Computed values

| compound | space group | theory | result |
|---|---|---|---|
| Ge$_3$(BF$_4$)F$_5$ | P2$_1$/c, monoclinic | r2SCAN+rVV10 | hole effective mass m$_h$* at 3° from the (001) normal 4.2 m0; effective hole mass along a direction 3° from the a axis 12 m0; b-axis hole mass m$_h$,b 16 m0 |
| Ba(O$_2$)$_3$ | C2/c, monoclinic | r²SCAN | b-axis hole mass m$_h$,b 3.5 m0; effective mass of holes at an angle of 6° to [10$\bar{1}$] 4.8 m0; effective mass of holes at an angle of 8° to [101] 10 m0 |
| Fr$_2$(NH$_3$)H$_2$ | Cm, monoclinic | r²SCAN | effective mass of holes at an angle of 6° to [101] 0.67 m0; valence-band hole effective mass at an angle of 24° to c 1.8 m0; b-axis hole mass m$_h$,b 2.7 m0 |
| C$_9$H$_{10}$O$_4$ | P2$_1$, monoclinic | r2SCAN+rVV10 | b-axis hole mass m$_h$,b 37 m0; valence-band hole effective mass at an angle of 4° to c 46 m0 |
| C$_9$H$_{19}$O$_5$P | P$\bar{1}$, triclinic | r2SCAN+rVV10 | effective hole mass along a direction 6° from the a axis 1.4 m0; effective mass of holes at an angle of 13° to [01$\bar{1}$] 7.9 m0; effective mass of holes at an angle of 14° to [1$\bar{1}$$\bar{1}$] 21 m0 |
| CuNiF$_5$ | P$\bar{1}$, triclinic | r2SCAN+U | effective mass of holes at an angle of 5° to [01$\bar{1}$] 0.22 m0; effective hole mass along a direction 16° from the a axis 0.72 m0; effective mass of holes at an angle of 6° to [111] 4.4 m0 |
| Ba3CrNp2O9 | P-3m1 | r²SCAN | in-plane (ab) hole effective mass 4.7 m0; hole effective mass along the c axis 11 m0 |
| ReSbO$_6$ | P2$_1$/m, monoclinic | r²SCAN | hole effective mass m$_h$* at 3° from the (001) normal 3.6 m0; b-axis hole mass m$_h$,b 4.1 m0; effective hole mass along a direction 3° from the a axis 11 m0 |
| KH$_2$SI | Pmma, orthorhombic | r2SCAN+rVV10 | hole effective mass along the c axis 1.0 m0; b-axis hole mass m$_h$,b 1.8 m0; a-axis hole mass m$_h$,a 12 m0 |
| C$_{25}$H$_{28}$N$_2$O$_{12}$S$_2$ | P1, triclinic | r2SCAN+rVV10 | effective hole mass along a direction 3° from the a axis 3.9 m0; m$_h$* (13° from b) 15 m0 |
| Sr$_2$CoIrO$_6$ | P$\bar{1}$, triclinic | r2SCAN+U | m*$_h$ (∥ [1$\bar{1}$0]) 2.0 m0; effective mass of holes at an angle of 16° to [111] 3.4 m0; effective mass of holes at an angle of 16° to [11$\bar{1}$] 6.5 m0 |
| LiTl2USe4 | P2/m | r2SCAN+rVV10 | hole effective mass m$_h$* at 10° from the (001) normal 0.47 m0; b-axis hole mass m$_h$,b 2.4 m0; effective hole mass along a direction 10° from the a axis 4.4 m0 |
| Ca$_2$LaSbO$_6$ | P2$_1$/c, monoclinic | r²SCAN | hole effective mass m$_h$* at 3° from the (001) normal 1.3 m0; effective hole mass along a direction 3° from the a axis 4.5 m0; b-axis hole mass m$_h$,b 4.8 m0 |
| colquiriite-type LiSAF | - | r²SCAN | in-plane (ab) hole effective mass 26 m0; hole effective mass along the c axis 16 m0 |
| La$_3$EuO$_4$Cl$_4$ | Pmm2, orthorhombic | r²SCAN | a-axis hole mass m$_h$,a 3.3 m0; b-axis hole mass m$_h$,b 6.1 m0; hole effective mass along the c axis 10 m0 |
| BaZrV2O8 | P-3m1 | r²SCAN | in-plane (ab) hole effective mass 1.5 m0 |
| BiNiNbO$_5$ | P$\bar{1}$, triclinic | r2SCAN+U | hole effective mass m$_h$* at 6° from the b* axis 1.4 m0; m*$_h$ (∥ [101]) 3.5 m0 |
| ZnPbP$_{14}$ | Pnma, orthorhombic | r²SCAN | hole effective mass along the c axis 0.70 m0; a-axis hole mass m$_h$,a 1.6 m0; b-axis hole mass m$_h$,b 1.7 m0 |
| NaBe$_2$In$_3$F$_8$ | P$\bar{3}$m1, trigonal | r²SCAN | in-plane (ab) hole effective mass 2.4 m0; hole effective mass along the c axis 12 m0 |
| Cs$_2$CaH$_4$ | I4/mmm, tetragonal | r²SCAN | in-plane (ab) hole effective mass 0.99 m0; hole effective mass along the c axis 8.9 m0 |
| InCrTaO$_6$ | P4$_2$nm, tetragonal | r2SCAN+U | in-plane (ab) hole effective mass 2.1 m0; hole effective mass along the c axis 10 m0 |
| NaTlTeCl$_6$ | P$\bar{3}$1c, trigonal | r2SCAN+rVV10 | in-plane (ab) hole effective mass 0.85 m0; hole effective mass along the c axis 0.75 m0 |
| Sm$_6$IrO$_{12}$ | R$\bar{3}$, rhombohedral | r²SCAN | in-plane (ab) hole effective mass 4.8 m0; hole effective mass along the c axis 7.7 m0 |
| Rb$_2$Cu$_2$GeCl$_6$ | C2/m, monoclinic | r2SCAN+rVV10 | effective mass of holes at an angle of 13° to [10$\bar{1}$] 2.0 m0; b-axis hole mass m$_h$,b 2.0 m0; effective mass of holes at an angle of 20° to [101] 5.2 m0 |